Computed values

compound & method & energy from the start [eV] \\
\hline
Si: silicon with 2 C, 1 Ge and 1 H added, and 1 Si removed, in charge state −1, structure 991058 & PBEsol & -0.55 \\
SiO2: α-quartz with 1 N and 3 H added, in charge state +1, structure 4e62ba & PBEsol & -1.23 \\
HfO2: monoclinic HfO2 with 1 C and 2 F added, structure 548c15 & PBEsol & -0.12 \\
MoS2: monolayer MoS2 with 1 C added and 2 S removed, structure 62d5f8 & PBEsol & -1.07 \\
Al2O3: the α-Al2O3(0001) surface with 1 F, 1 O and 1 H added, structure 5e53ae & PBEsol & -0.74 \\